First-principles data

bare (110) face of RuAl, surface Al atom (bonded to 6 Ru and 3 Al, and to O of the adsorbate; level with the adsorbate-free surface's top heavy atom) beside adsorbed atomic O, coverage 1.00 × 10¹⁴ cm⁻² / PBEsol ΔSCF on r²SCAN+rVV10 geometries (remark: its lab check passed, but had no case like this; its calibration, in a metal, may not carry over) / core-level Al 2p3/2 binding energy (from the Fermi level, calibrated to one measured line): 72.05 eV
amorphous Si3N4 with 4.3 NH2 and 4.3 NH per nm², HfCl4 adsorbed on a full inhibitor layer of methanesulfonic acid (bound by MeSO3H + NH2* → CH3SO3* + NH3; 3.4 per nm²), 1.16 nm² cell / optB88-vdW//r²SCAN+rVV10 (remark: not checked against measurements; one patch of a glass that a learned potential made; the slab has a lower form) / molecular adsorption energy (negative if bound): -1.37 eV
gaseous Rh(MeCp)(C2H4)2⁺, doublet, cation of: bis(ethylene)(methylcyclopentadienyl)rhodium / ωB97X-D3(BJ) / Hirshfeld charge on the Rh atom: 0.42 e / Hirshfeld charge on the methylcyclopentadienyl ligand: 0.31 e / least positive Hirshfeld charge on one ethylene ligand: 0.12 e / most positive Hirshfeld charge on one ethylene ligand: 0.15 e / Hirshfeld spin population on the Rh atom: 0.54 / Hirshfeld spin population on the methylcyclopentadienyl ligand: 0.29
bare (100) face of TiN, reaction [C6H6N]* + Ru(dmbd)(CO)3 → [C6H6N]Ru(dmbd)(CO)2* + CO (Ru(dmbd)(CO)3 = tricarbonyl(2,3-dimethylbutadiene)ruthenium) at a full inhibitor layer of aniline (bound by aniline → C6H6N* + ½ H2; 4.5 per nm²), less one molecule per cell,, 1.78 nm² periodic slab, gas held at 10 Pa / transition-state theory on optB88-vdW//r²SCAN+rVV10 (remark: not checked against measurements; an unconfirmed saddle; with estimated vibrations) / log10 of the net rate per site in s⁻¹, ignoring competing reactions (150 °C): -21.3 / log10 of the net rate per site in s⁻¹, ignoring competing reactions (250 °C): -17.8 / log10 of the net rate per site in s⁻¹, ignoring competing reactions (350 °C): -15.3
In-Ga-Zn oxide (amorphous, 2:1:3 metal atomic ratio), hydroxyl's O at interstitial H (charge -1; with two electrons trapped on metals) / LAK ΔSCF on r²SCAN geometries (remark: a learned potential made the glass; most sites may ionize in a larger cell; most sites include a lasting rearrangement of the glass; most sites are probably less stable than at charge +1) / scatter (1σ) of the core-level O 1s binding-energy shift (over 8 sites): 0.48 eV
Si2ON2 in Cmc21, Ce on Si's site, in the growth that favours it most, with chemical potentials relative to the elements of -3.86 eV for Ce and -1.6 eV for Si / r²SCAN with HSE06 band edges (remark: not converged with the cell's size; an unsure finite-size correction; not checked against measurements) / formation energy with Fermi level at valence band top (charge +4): 4.11 eV / formation energy with Fermi level at valence band top (charge +3): 4.36 eV / formation energy with Fermi level at valence band top (charge -3): 20.43 eV / formation energy with Fermi level at valence band top (charge -4): 27.95 eV
Os in P63/mmc, No. 194, free-standing 0.71 nm thick (10-10) film, 6 atomic planes, top and bottom Os-terminated and truncated 0.79 Å above the next plane, [1-210] transport at 300 K / PBEsol + non-self-consistent spin-orbit coupling on rescaled r²SCAN geometries (remark: not checked against measurements; functionals differ widely on its moments) / ballistic conductance per width: 13.2 G₀/nm / ballistic conductance per cross-sectional area: 1.44 ×10¹⁵ S/m² / ratio to the bulk's ballistic conductance per area: 1.28 / ratio to the bulk's conductivity (at the same constant relaxation time): 0.755
isolated neutral F–Mg atom pair, lowest state identified, atoms colliding head-on, vs. initial relative kinetic energy / scalar-relativistic MP2 (remark: not checked against measurements) / distance of closest approach (at 1000 eV): 0.3152 Å / distance of closest approach (at 3000 eV): 0.1839 Å